MnCaCs2F6 (P4/mmm) | PBE+U | net magnetization: 0.00 μB per atom
Pd4LaSi (Cmmm) | DFT (PBEsol) | density: 9.456 g/cc | average nearest-neighbour interatomic distance: 2.620 angstrom | cell length a: 5.590 angstrom | b: 8.565 angstrom | c: 4.348 angstrom | avg. 1NN shell distance (Pd site): 2.786 angstrom